α-quartz SiO2, silver incorporated on the silicon sublattice (Ag(Si)), charge -2, spin 1/2, about C2 symmetry, nucleus: Si with 4 O at 1.59 to 1.62 Å, 6.23 Å from the atom with the most spin, mean of 2 alike / hybrid DFT (HSE06) (remark: the isotropic part lacks core polarization) / ²⁹Si isotropic hf coupling (Axx + Ayy + Azz)/3 -0.83 MHz / ²⁹Si anisotropic hyperfine parameter b (with A∥ = a + 2b) -0.13 MHz
beta-Si3N4 (P6_3/m, no. 176), pair made of interstitial hydrogen and titanium incorporated on the silicon sublattice (H(i)–Ti(Si)), charge 0, spin 1/2, about Cs symmetry, nucleus: Si with 4 N at 1.69 to 1.76 Å, 2.96 Å from the atom with the most spin, mean of 2 alike / PBEsol on HSE06 geometries (remark: the isotropic part lacks core polarization) / ²⁹Si isotropic hf coupling (Axx + Ayy + Azz)/3 -7.22 MHz / ²⁹Si anisotropic hyperfine parameter b (with A∥ = a + 2b) 0.59 MHz
4H-SiC, iron incorporated on the silicon sublattice (Fe(Si)), 4H polytype, charge 0, spin 2, on the hexagonal site of Si, about Cs symmetry, nucleus: Si with 4 C at 1.86 to 1.89 Å, 3.09 Å from the atom with the most spin, the lower in isotropic coupling's size of 2 such / PBEsol on HSE06 geometries (remark: the isotropic part lacks core polarization) / ²⁹Si isotropic hf coupling (Axx + Ayy + Azz)/3 -4.76 MHz / ²⁹Si anisotropic hyperfine parameter b (with A∥ = a + 2b) -1.05 MHz
sinoite (Si2N2O), pair made of a vacant oxygen site and antisite nitrogen on the oxygen sublattice (Vac(O)–N(O)), charge +2, spin 1/2, about Cs symmetry, nucleus: Si with 1 O at 1.62 Å and 3 N at 1.72 to 1.73 Å, 3.22 Å from the atom with the most spin, mean of 2 alike / r²SCAN on HSE06 geometries (remark: the isotropic part lacks core polarization) / ²⁹Si isotropic hf coupling (Axx + Ayy + Azz)/3 2.33 MHz / ²⁹Si anisotropic hyperfine parameter b (with A∥ = a + 2b) -0.34 MHz
diamond cubic Si (Fd-3m), Sn on Si's site next to Zn on Si's site, charge -1, spin 1/2, about C3v symmetry, nucleus: Si with 3 Si at 2.34 to 2.35 Å and 1 Sn at 2.53 Å, 2.53 Å from the atom with the most spin, mean of 3 alike / r²SCAN on HSE06 geometries (remark: the isotropic part lacks core polarization) / ²⁹Si isotropic hf coupling (Axx + Ayy + Azz)/3 -6.61 MHz / ²⁹Si anisotropic hyperfine parameter b (with A∥ = a + 2b) -3.58 MHz
GaN, pair made of a vacant gallium site and silicon incorporated on the gallium sublattice (Vac(Ga)–Si(Ga)), charge 0, spin 1, about C1 symmetry, nucleus: Si with 4 N at 1.70 to 1.80 Å, part of the defect, 5.15 Å from the atom with the most spin / DD-PBE0 on HSE06 geometries (remark: the ground state is unsure; the isotropic part lacks core polarization) / ²⁹Si isotropic hf coupling (Axx + Ayy + Azz)/3 0.28 MHz / ²⁹Si anisotropic hyperfine parameter b (with A∥ = a + 2b) -0.13 MHz
zinc-blende Si0.5Ge0.5, silicon interstitial (Si(i)), an ordered alloy, charge +1, spin 1/2, about C1 symmetry, nucleus: Si with 4 Si at 2.34 to 2.41 Å and 1 Ge at 2.74 Å, part of the defect, 2.41 Å from the atom with the most spin / PBEsol on HSE06 geometries (remark: this charge is never the stable one; sensitive to the k-mesh; the isotropic part lacks core polarization) / ²⁹Si isotropic hf coupling (Axx + Ayy + Azz)/3 -3.40 MHz / ²⁹Si anisotropic hyperfine parameter b (with A∥ = a + 2b) 0.88 MHz